Computed values

Task: estimate the r2SCAN result for Cu1 Ge6 Lu7 Ni1 Zr1 (P-1).
Answer: ΔE_f -0.75 eV per atom

Task: estimate the r2SCAN+rVV10 result for Se5 Sn2 Y2 (P-3m1).
Answer: V/N 27.9 Å3/atom

Task: estimate the r2SCAN result for Co2 Ni8 Pt5 (C2/m).
Answer: ΔE_f -0.04 eV per atom

Task: estimate the r2SCAN+rVV10 result for ordered SbTe0.5Se1.5 (P2_1/m).
Answer: theoretical electronic band gap 0.21 eV

Q: What does HSE06 give for beta-TeO3?
A: The Heyd–Scuseria–Ernzerhof (HSE06) bulk modulus B is 113 GPa, the shear modulus (HSE06) is 120 GPa and the HSE06 Young's modulus is 266 GPa.

Task: estimate the r2SCAN result for Hf2 Li1 N3 (C2/m).
Answer: V/N 11.3 Å3/atom

Q: What does r2SCAN+rVV10 give for AgIn3As2Te2 (P-4m2)?
A: The density is 5.80 g/cc, the decomposition energy ΔE_d (compound minus competing phases) is 10 meV per atom and the crystal binding energy relative to isolated atoms is 3.11 eV per atom.

Task: estimate the r2SCAN result for Ag1 Cr2 F7 (Imma).
Answer: compression modulus 48 GPa

Task: estimate the r2SCAN+rVV10 result for the (10-10) surface plane of K5 P1 S1 (P6_3/mmc).
Answer: ionisation energy 1.85 eV

Q: What does r2SCAN give for the (001) surface of La6Zn2O6Te2Se3 (Imm2)?
A: The E_surf is 0.73 J/m².

Task: estimate the r2SCAN result for Ir1 Pb4 Pt3 (P2_1/m).
Answer: modulus of rigidity 40 GPa and E-modulus 107 GPa

Q: What does band alignment (HSE06, as a correction to r2SCAN+rVV10) give for the (0 1 0) surface plane of Al1 Li1 Te2 (Pna2_1) (against: water)?
A: The CBM energy above the H⁺/H₂ level at pH 7 (HSE06) is 1.03 eV, the VBM offset below the O₂/H₂O redox level at pH 7 (HSE06) is 0.79 eV and the limiting overpotential available for splitting neutral water on the most stable crystal face at the HSE06 level is 0.79 eV.

Task: estimate the r2SCAN+rVV10 result for As2 Cd1 Sn1 (P2/m).
Answer: compression modulus 28 GPa

Task: estimate the r2SCAN result for the (1 1 0) surface plane of Be3 Cd1 Te4 (I-42m).
Answer: E_surf 0.36 J/m²

Task: estimate the r2SCAN result for a neutral C vacancy in ScNbC2 (R-3m) (C-rich).
Answer: formation energy 0.31 eV

Q: What does band alignment in G0W0 (on r2SCAN's bands) give for the (0001) surface of NaLaSi2Te2O12 (P312)?
A: The G₀W₀ ionization energy (IE) of the lowest-energy facet is 8.12 eV and the G0W0 electron affinity of the most stable surface is 1.63 eV.

Task: estimate the r2SCAN result for the (011) surface of Ag8PbMg16CdGa6S32 (P222) (remark: may be polar).
Answer: E_surf 0.59 J/m²

Q: What does r2SCAN give for C2 Cd2 I4 O3 S1 (P1)?
A: The density is 3.78 g/cc, the decomposition energy ΔE_d (compound minus competing phases) is 50 meV per atom and the crystal binding energy relative to isolated atoms is 3.65 eV per atom.

Q: What does HSE06 give for BaAu2GeSe4 (I222)?
A: The theoretical E_g^dir is 1.04 eV.

Q: What does r2SCAN+U give for MnSnO4 (Cmmm)?
A: The V/N is 10.7 Å3/atom.

Q: What does a learned potential, on slabs that it relaxed and DFT didn't give for Br1 F1 Ga1 La4 Ni2 Si3 (R3m)?
A: The area-weighted surface energy of the Wulff shape (MLIP-relaxed slabs, no DFT relaxation) is 0.61 J/m², the percentage area of the dominant form in the equilibrium habit, from slabs optimised with a machine-learned interatomic potential and not DFT is 65 %, the Wulff shape flatness (MLIP-relaxed slabs, no DFT relaxation) is 3.73, the elongation of the Wulff construction from slabs optimized with a machine learning interatomic potential but not with DFT is 1 and the ECS sphericity from MLFF-relaxed slabs without DFT relaxation is 0.69.

Task: estimate the r2SCAN result for Cs1 S6 Sc1 Ta2 (P6_3/mcm).
Answer: V/N 27.9 Å3/atom

Q: What does r2SCAN give for the (01-15) surface plane of Nd2 Ni2 S1 (R-3m)?
A: The E_surf is 0.99 J/m².

Q: What does the study of adsorption in HSE06+D4 (starting from r2SCAN's structures) give for the (010) surface of MgCd3O4 (Pmn21) (slab: large) (remark: at this coverage)?
A: The ΔE_ads of H (HSE06-D4) is -0.68 eV.

Task: estimate the r2SCAN+rVV10 result for O6 Rb3 Sr2 Ta1 (C2/m).
Answer: ΔE_f -2.64 eV per atom

Q: What does r2SCAN give for In1 La1 Pb6 (Fm-3m)?
A: The density is 10.22 g/cc, the decomposition energy ΔE_d (compound minus competing phases) is 42 meV per atom, the crystal binding energy relative to isolated atoms is 3.15 eV per atom and the DOS at E_F is 0.64 per eV per atom.

Q: What does r2SCAN give for Cd2 Hg1 K2 Te4 (Ibam)?
A: The ΔE_f is -0.73 eV per atom.

Task: estimate the r2SCAN result for Al1 Ge1 Nd1 O6 Sr1 (R3).
Answer: ΔE_f -3.02 eV per atom

Q: What does r2SCAN give for interstitial H (H_{i}) in Al2 Au2 In1 Sn1 (P4/nmm)?
A: The E_bind (single H interstitial) is -1.06 eV, the volume change on inserting one H atom is 7.5 Å3 and the change in total magnetization of the cell upon insertion of one H atom is 0.00 μB.

Task: estimate the r2SCAN+rVV10 result for Bi10 Eu1 Ge12 Hf1 Te36 (C2).
Answer: theoretical electronic band gap 0.17 eV

Task: estimate the r2SCAN result for LiTa2N3 (Pnma).
Answer: V/N 10.1 Å3/atom

Q: What does r2SCAN+rVV10 give for B1 C1 N1 (Pm)?
A: The compression modulus is 152 GPa.